At the DD-PBE0 on HSE06 geometries level, F on O's site next to a vacancy of O in alpha-quartz GeO2 (space group P3121) (charge 0, spin 1/2, about C1 symmetry, nucleus: Ge with 2 O at 1.78 to 1.79 Å, 2.77 Å from the atom with the most spin) (remark: this charge is never the stable one) shows an e²qQ/h of ⁷³Ge of -90.1 MHz and a spin-up minus spin-down electron count in the atom's Voronoi cell of 0.278 electrons.